Computed values

Ni3Co3Nb2 (C222); LDA; volume 11.6 Å³/atom
MgGaAsO (Pca21); PBEsol; volume 16.8 Å³/atom